Simulation summary

Task: estimate the HSE06@PBE result for defect chalcopyrite ZnGa2Se4 (applied [110]–[001] shear of +1.5%).
Answer: calculated direct gap Eg,dir 2.332 eV
Measurements on unstrained ZnGa2Se4 (defect chalcopyrite, I-4) find a band gap of 2.2 eV (298 K, approximate).

Q: What does DFT (r2SCAN) give for orthorhombic Cs2 Te3 (Cmc21) (applied [100]–[010] shear of +1.5%)?
A: The calculated direct gap Eg,dir is 0.901 eV.